Simulation summary

crystal	symmetry	case	functional	result	measured
MgHgI4	#11	2D form, 1L	HSE06@PBE	computed band gap 2.93 eV	-
NaCl-type MgSe	-	-	PET-MAD-S 1.6 (machine-learned potential)	formation energy -1.47 eV per atom	formation enthalpy -272.3 kJ/mol, or -1.411 eV/atom (rocksalt, 298 K)
In3GaSb4	P-43m	-	WC	shear modulus (Hill average) 21.52 GPa; Young's modulus (Hill average) 55.67 GPa; highest zone-centre vibration of the computed cell 195.0 cm⁻¹; energy of mixing from InSb and GaSb in the F-43m structure 9.507 meV/atom; Poisson's ratio (Hill average) 0.294; Vickers hardness (empirical estimate) 3.249 GPa	-
cuprite Cu2O	-	neutral O vacancy (V_O), 24-atom host supercell	GGA-PBE	computed widest gap near the Fermi level 0.977 eV; computed gap between filled and empty levels 0.977 eV	undoped Cu2O (Pn-3m): band gap 2.1 eV (direct)
Ge3SSeTe	#156	(11-20) slab, 7.9 Å thin film	r²SCAN	electron affinity 3.93 eV	-
InAl3	#47	(110) slab, 4.8 Å thin film	LDA	work function 4.32 eV	-
fluorite-type CoSi2	#225	-	GGA-PBE	density of states within about 0.4 eV of the Fermi level 0.347 states/eV per atom	-
Sn3SiO8	Cmmm	-	PBE0@PBE	computed widest gap near the Fermi level 3.469 eV; computed gap between filled and empty levels 3.469 eV	-
α-PtO2	#186	2D form, thickness of 5 layers	PBE0@PBE	computed smallest direct gap 4.185 eV	-
Hf2Zr2Se5Te3	Pm	-	PBE+D3(BJ)	lattice constant a 9.084 Å; lattice constant b 3.766 Å; lattice constant c 9.094 Å; density 7.035 g/cm³; mean distance to the nearest neighbour 2.716 Å; β of the conventional cell 92.12 °	-
MgTiO3	#12	-	GGA-PBEsol	lattice constant a 11.16 Å; lattice constant b 2.938 Å; lattice constant c 6.556 Å	-
2H-Au	-	(0001) slab, 7.3 Å thin film	GGA-PBE	density of states within about 0.2 eV of the Fermi level 0.320 states/eV per atom	-
TiPtNiAl3	#38	Mg dopant on a Ti site (Mg_Ti), Mg doping level: 25%	LAK	density of states within about 0.4 eV of the Fermi level 0.484 states/eV per atom	-
2H-GaAs	-	(10-10) slab, 3.5 Å thin film	PET-OMAD-S+D3(BJ) (machine-learned potential)	surface energy 0.75 J/m²	GaAs (zinc-blende, F-43m): surface energy 0.86 J/m² ((110) face)
In2ScGa2AlN6	#8	-	SevenNet-l3i5 (machine-learned potential)	bulk modulus 148 GPa	-
NbWS2Se2	#8	-	MS2	density of states within about 0.4 eV of the Fermi level 0.412 states/eV per atom	-